Calculated properties

With GGA-PBEsol, we obtain for Ca₂La₂O₂S₃ in C2/m, monoclinic (remark: doubtful: it relaxed to a cell whose proportions differ from the given one's by over 8%) a mean electron effective mass of 1.02 electron masses.
Calculations on Al₃Ga₂InP₆ in P3m1, trigonal with DFT-LDA yield a mean electron effective mass of 0.15 electron masses.
Calculations on Cd₂MgSe₄Zn in Amm2, orthorhombic with SG4 yield a mean electron effective mass of 0.10 electron masses.
Calculations on HgMg4STe4 in R3m with GGA-PBEsol yield a mean electron effective mass of 0.10 electron masses.
With GGA-PBEsol, we obtain for Be₃Hg₂Te₆Zn in P3m1, trigonal a mean electron effective mass of 0.08 electron masses.
With mBEEF, we obtain for HfK₂Se₃SnTe in Pm, monoclinic (remark: doubtful) a mean electron effective mass of 0.55 electron masses.
With r2SCAN meta-GGA, we obtain for CdPSbSr₂ in Cmc2₁, orthorhombic a mean electron effective mass of 0.17 electron masses.
Calculations on Ba₂NbO₆Sb in C2/m, monoclinic with r2SCAN+D3(BJ)-ATM (remark: doubtful) yield a mean electron effective mass of 0.51 electron masses.
With r2SCAN meta-GGA, we obtain for NaSr2InBr6 in R3 a mean electron effective mass of 0.93 electron masses.
With HSE06+D3(BJ), we obtain for TiAs2O6Br2 in P-3 a mean electron effective mass of 1.16 electron masses.
With r2SCAN meta-GGA, we obtain for Sc4S3O5 in Cm (remark: doubtful) a mean electron effective mass of 1.27 electron masses.
With TASK, we obtain for ordered SiTe₀.₅S₁.₅ in C2, monoclinic a mean electron effective mass of 0.54 electron masses.
With GGA-PBEsol, we obtain for HfPtSi in F4̄3m, cubic a mean electron effective mass of 1.05 electron masses.
With GGA-PBEsol, we obtain for F₃Na₃O₃W in R3, rhombohedral a mean electron effective mass of 2.40 electron masses.
With GGA-PBEsol, we obtain for CN₄Ti₂ in P3̄m1, trigonal a mean electron effective mass of 1.18 electron masses.
With DFT-LDA, we obtain for SrPbCl4 in R-3m (1 + 1 superlattice) a mean electron effective mass of 0.71 electron masses.
With MGGAC, we obtain for Ge₂MgS₂Se in I4/mmm, tetragonal a mean electron effective mass of 0.18 electron masses.
With GGA-PBEsol, we obtain for ordered PbSe₁.₅S₀.₅ in Pm, monoclinic a mean electron effective mass of 0.49 electron masses.
With r2SCAN+D3(BJ)-ATM, we obtain for CaMgSe₃Sr in C2/c, monoclinic (remark: doubtful) a mean electron effective mass of 0.41 electron masses.
Calculations on LaCuO3 in Ama2 with HLE16 yield a mean electron effective mass of 2.78 electron masses.
Calculations on CaGa₂N₃PSi in Cm, monoclinic with r2SCAN+D4 yield a mean electron effective mass of 0.25 electron masses.
Calculations on W4Se3STe4 in Cm with HSE06+D3(BJ) (remark: doubtful) yield a mean electron effective mass of 0.46 electron masses.
With r2SCAN meta-GGA, we obtain for Al2B2PAs3 in Cm a mean electron effective mass of 0.28 electron masses.
With DFT-LDA, we obtain for calcium magnesium silicide (CaMgSi) in F4̄3m, cubic a mean electron effective mass of 0.36 electron masses.